Calculated properties

| Formula | Case | Theory | Average bond distance between Ru and the carboxyl O of the ligand [Å] | Mean ruthenium–amine nitrogen bond length [Å] | Average Ru–OH₂ bond length [Å] | Total number of HBs donated to the outer solvating waters | Total number of HBs accepted from the outer solvating waters |
|---|---|---|---|---|---|---|---|
| [Ru(C2H4NO2)2(H2O)2] in water | octahedral, singlet, ligand bound by 2 amine N and 2 carboxyl O; ligand, in any protonation state: glycinate | B3LYP-D4/C-PCM with 12 explicit outer waters | 2.107 | 2.104 | 2.188 | 7 | 7 |